Computed values

Compound  System  Theory  Remark  Result
a 5-layer stack of BN in Ab Ba Cb Bc Cb stacking  sites lettered from the bottom, anions in capitals  DFT (LDA)  not checked against measurements  lattice constant (fixed at the monolayer value) 2.489 angstrom; potential step (top vacuum minus bottom vacuum) -150.1 mV; out-of-plane 2D polarization (positive upward) -1.329 pC/m
5-ML WSe2 with AbA/CaC/AcA/CaC/AbA interlayer registry  stacking written from the bottom layer up, anion sites capitalized  r2SCAN+rVV10  -  lattice constant (fixed at the monolayer value) 3.303 angstrom
R-stacked bilayer MoS2 sliding from the AbA BcB to the AbA CaC configuration  biaxial strain ε = -2%, site order: bottom to top, uppercase = anion  DFT (LDA)  not checked against measurements  lattice constant set equal to that of the correspondingly strained monolayer 3.058 angstrom; change in the vacuum-to-vacuum electric potential difference, top minus bottom 148.4 mV; reversible 2D polarisation P⊥ (half the absolute change in perpendicular dipole moment per unit area) 0.657 pC/m; sliding energy barrier 17.70 meV per unit cell; energy barrier per unit area for interlayer sliding 2.186 meV/Å^2; theoretical shear strength for interlayer slip 636 MPa